With PBEsol, we obtain for Fe4Ga4SiGe (C2/m) (remark: not the ground state) a magnetic moment of 0.47 μB/atom.

With GW (G0W0@r2SCAN), we obtain for Sc2In2YN5 (R-3m) a calculated Eg^dir of 2.031 eV.

With PBEsol, we obtain for ZnIrTa (Imm2, #44) a resistivity ρ at 300 K of 44.1 uOhm cm.

With SevenNet-0 (machine-learned potential), we obtain for KZn2BSe3Cl2 (R32) (remark: doubtful: it relaxed to a cell whose proportions differ from the given one's by over 8%; without LO-TO splitting) a maximum zone-center phonon frequency (no LO-TO splitting) of 687 cm^-1.

Calculations on ZnAuTiMg (F4̄3m, #216) (keeping the MgZrAuZn lattice) with PBEsol+DMFT yield a largest long-lived d-shell local moment in the paramagnetic state of 0.398 μB, a largest instantaneous d-shell magnetic moment of 1.819 μB and a quasiparticle mass renormalization of 1.290.

Calculations on InSc₂N₃ (Immm, #71) (external pressure of 5 GPa) with LDA yield a calculated energy gap of 1.01 eV.

With BEEF-vdW, we obtain for LiZrRhPb (F-43m) a conduction-band effective mass of 2.33 m_0.

Calculations on Zn2CdHgS4 (P-42m) with PBEsol (remark: doubtful) yield an εs of 11.8.

Calculations on GeHgSeTe (P6̄m2, #187) with r2SCAN+rVV10 yield a formation energy per atom of 0.06 eV per atom.

With HSE06, we obtain for NbCoNiAl (F-43m) (at 1.5 GPa) (remark: doubtful) a volume of 13.3 Å3/atom.

Calculations on InAg₂Ba₂ (Immm, #71) with PBEsol yield a formation energy per atom of -0.34 eV per atom.

With r2SCAN, we obtain for Cu₃PtRh₂ (Pm, #6) a N(E) within ~0.4 eV of EF of 1.044 states/eV per atom.

With PET-OMAD-S (machine-learned potential), we obtain for Ag₂SrSeTe (P3m1, #156) a formation energy per atom of -0.77 eV per atom.

With HSE06+D3(BJ), we obtain for Ti₂TeSe₅ (Pm, #6) a formation energy per atom of -0.91 eV per atom.

Calculations on InZn₂YMg (I4̄m2, #119) with LDA yield a formation energy per atom of -0.35 eV per atom.

Calculations on Al₂In₂N₃As (Pm, #6) with PBEsol yield a lowest q = 0 optical phonon frequency ν_opt (minus sign if imaginary) of 57.49 cm^-1.

Calculations on Ag2GaBO4 (I-4) (-0.75% biaxial strain in the (001) plane) with MACE-MPA-0+D3(BJ) (machine-learned potential) yield a volume of 11.4 Å3/atom.

Calculations on Ga₃Ca₂Sr (P4/mmm, #123) with PBEsol yield a formation energy per atom of -0.42 eV per atom.

With HSE06, we obtain for CoRuMgSi (F4̄3m, #216) (remark: doubtful: it includes the strain energy of another functional's geometry) a formation energy per atom of -0.33 eV per atom.

With r2SCAN+D3(BJ), we obtain for AuLa₂LiO₂Te₂ (P4̄m2, #115) a formation energy per atom of -2.30 eV per atom.

Calculations on Pd₂KP₂ (I4/mmm, #139) with BEEF-vdW yield a volume of 22.3 Å3/atom.

Calculations on rhombohedral KNbO3 (R3m) (+2% biaxial strain in the (11-20) plane) with QSGW yield a calculated Eg^dir of 5.914 eV.

Calculations on AlB4N5 (I-4) (at 2 GPa) with BEEF-vdW yield a volume of 6.7 Å3/atom.

Calculations on AuAgMg₂Ba (I4mm, #107) with PET-OMat-S (machine-learned potential) yield a formation energy per atom of -0.44 eV per atom.